At the r²SCAN+rVV10 level, Sb2SeCl (R-3m) shows a mass per unit volume of 4.96 g/cm3, an energy above the lowest-energy combination of other phases of 59 meV/atom, an E_coh per atom of 2.84 eV atom⁻¹ and a DOS(E_F) of 0.04 per eV per atom.
According to r²SCAN, La3Cd5Zn (P-62m) has a mass per unit volume of 7.33 g/cm3, an energy above the lowest-energy combination of other phases of 16 meV/atom and a DOS(E_F) of 0.84 per eV per atom.
At the r²SCAN+rVV10 level, HoZrSb (I4/mmm) shows a mass per unit volume of 8.44 g/cm3, an energy above the lowest-energy combination of other phases of -17 meV/atom and a DOS(E_F) of 0.96 per eV per atom.
According to r²SCAN, Li2Zn3SiAs4 (I-42m) has a mass per unit volume of 4.74 g/cm3, an energy above the lowest-energy combination of other phases of 72 meV/atom and an E_coh per atom of 2.79 eV atom⁻¹.
At the r²SCAN+rVV10 level, ScI3 (P63/mcm) shows a mass per unit volume of 4.51 g/cm3, an energy above the lowest-energy combination of other phases of 39 meV/atom and an E_coh per atom of 3.54 eV atom⁻¹. As measured, ScI3 (R-3) has a density of 4.65 g/cm³ and a cohesive energy of 3.23 eV per atom (heats of formation).
According to r²SCAN, Rb2Ni3S4 (Fmmm) has a mass per unit volume of 3.92 g/cm3, an energy above the lowest-energy combination of other phases of -88 meV/atom and an E_coh per atom of 3.91 eV atom⁻¹.
At the r²SCAN level, Ti2BS (P63/mmc) shows a mass per unit volume of 4.33 g/cm3, an E_coh per atom of 5.85 eV atom⁻¹ and a DOS(E_F) of 0.526 per eV per atom.
At the r²SCAN level, Li2ZnMo2N4 (R-3m) shows a mass per unit volume of 5.52 g/cm3, an E_coh per atom of 4.45 eV atom⁻¹ and a DOS(E_F) of 0.186 per eV per atom.